Calculated properties

1. clean TiN(100), reaction ZrCp(NMe2)3 → C11H22N3Zr* + H* (by C-H scission, with the H going to the surface's N; ZrCp(NMe2)3 = (cyclopentadienyl)tris(dimethylamido)zirconium), 1.16 nm² cell, gas at 10 Pa: transition-state theory on r2SCAN+rVV10 (remark: this method missed its lab check on sticking probabilities; crowded by its periodic images; with estimated vibrations) base-10 logarithm of the Arrhenius A factor for reaction from the adsorbed precursor state in s⁻¹ at 250 °C 12.4, log10 of the rate constant from the adsorbed state in s⁻¹ at 250 °C 1.0
2. amorphous SiO2 surface with an OH density of 4.1 nm⁻², tricarbonyl(trimethylenemethane)ruthenium adsorbed on a full inhibitor layer of (dimethylamino)dimethyl(3,3,3-trifluoropropyl)silane (bound by SiMe2(C2H4CF3)(NMe2) + H* → SiC5H10F3* + C2H7N; 2.1 per nm²), less one molecule per cell,, 1.45 nm² cell: rev-vdW-DF2//r2SCAN+rVV10 (remark: not checked against measurements; one patch of a glass that a learned potential made; the slab has a lower form) non-dissociative adsorption energy (negative if bound) -0.60 eV
3. HfO2(-111) (monoclinic, hydroxylated, terminal OH 2.3/nm², bridging OH 2.3/nm²), reaction C4H9S* → C4H8 + S* + H* at a full inhibitor layer of butanethiol (bound by BuSH + OH* → C4H9S* + H2O; 3.8 per nm²), 1.31 nm² cell: r2SCAN+rVV10 (remark: this method missed its lab check on layers' densities and losses) activation energy 2.73 eV, ΔE_rxn (adsorbed products) 1.94 eV, reaction energy with products at infinite separation 2.58 eV, by-product desorption energy 0.64 eV
4. clean W(110) surface, reaction C4H10N* + H2O → BuNH2 + OH* at a full inhibitor layer of butylamine (bound by BuNH2 → C4H10N* + ½ H2; 6.1 per nm²), 1.48 nm² cell: rev-vdW-DF2//r2SCAN+rVV10 (remark: r2SCAN+rVV10 missed its lab check on layers' densities and losses) barrier height measured from the adsorbed state 0.69 eV, ETS − E(separated reactants) 0.59 eV, reaction energy from the separated reactants to the separated products 0.18 eV
5. clean Ru(0001) surface, reaction CH3S* + H2O → MeSH + OH* at a full inhibitor layer of methanethiol (bound by MeSH → CH3S* + ½ H2; 6.3 per nm²), 1.57 nm² cell, gas at 10 Pa: transition-state theory on optB88-vdW//r2SCAN+rVV10 (remark: r2SCAN+rVV10 missed its lab check on layers' densities and losses; a higher saddle may lie on the way; the loss may only thin the layer) log10 of the net rate per site in s⁻¹ at 150 °C, ignoring competing reactions -12.7, log10 of the net rate per site in s⁻¹ at 250 °C, ignoring competing reactions -9.2, log10 of the net rate per site in s⁻¹ at 350 °C, ignoring competing reactions -6.9, log10 of the net rate per site in s⁻¹ at 450 °C, ignoring competing reactions -5.2
6. amorphous Si3N4 with 4.3 NH2 and 4.3 NH per nm², carrying the product of CoCp(CO)2 → Co(C5H5)(CO)* + CO, H2 adsorbed, 1.16 nm² cell: r2SCAN+rVV10 (remark: not checked against measurements; one patch of a glass that a learned potential made; the precursor's own reaction is doubtful; the slab has a lower form) non-dissociative adsorption energy (negative if bound) -0.11 eV
7. amorphous MoO3 with an OH density of 4.1 nm⁻², as a model of native Mo oxide, (2,4-dimethylpentadienyl)(ethylcyclopentadienyl)ruthenium adsorbed, 1.46 nm² cell: transition-state theory on r2SCAN+rVV10 (remark: not checked against measurements; an electron probably moves on adsorption; its electronic state is in doubt; one patch of a glass that a learned potential made; the adsorbed molecule is an ion) activation energy of non-dissociative desorption at 250 °C (Arrhenius) 1.60 eV, log10(ν_des / s⁻¹) for desorption of the intact molecule at 250 °C 17.5, log10 of the first-order rate constant for molecular desorption in s⁻¹ at 150 °C -1.6, log10 of the first-order rate constant for molecular desorption in s⁻¹ at 250 °C 2.1, log10 of the first-order rate constant for molecular desorption in s⁻¹ at 350 °C 4.5, log10 of the first-order rate constant for molecular desorption in s⁻¹ at 450 °C 6.3
8. dimerized Ge(100)-(2×1) surface saturated with one H atom per dimer atom, reaction Ge-H* + MoF6 → Ge-MoF5* + HF, 1.28 nm² cell: optB88-vdW//r2SCAN+rVV10 (remark: r2SCAN+rVV10 missed its lab check on barriers; an electron probably moves on adsorption; the path was followed in a higher electronic state) barrier height measured from the adsorbed state 1.53 eV